| crystal | space group | case | theory | typical spacing from one zirconium atom to the closest other zirconium atom [Å] | typical separation of Zr from its nearest Sc neighbour [Å] | typical separation of Zr from its nearest Al neighbour [Å] | typical spacing from one scandium atom to the closest other scandium atom [Å] | typical separation of Sc from its nearest Al neighbour [Å] | typical spacing from one aluminum atom to the closest other aluminum atom [Å] |
|---|---|---|---|---|---|---|---|---|---|
| Al₃Sc (scandium trialuminide) | Pm3̄m, no. 221 | randomly distributed substitutional Zr on Sc sites, defect-to-lattice-site ratio 5.8:100, corresponding to 23% of the scandium positions | DFT-PBEsol | 4.06 | 4.07 | 2.88 | 4.07 | 2.87 | 2.87 |